* unmodified silver (111), ordered monolayer of the thiol C12H23F3S (R-SH → RS* + ½ H2, R = 12,12,12-trifluorododecyl), 4.63 molecules per nm², 1 per cell: rev-vdW-DF2 (remark: this kind of calculation missed its lab check; without the metal adatoms that real thiolates bind; such tilts were far too large) tilt of the tails from the surface normal 37 degrees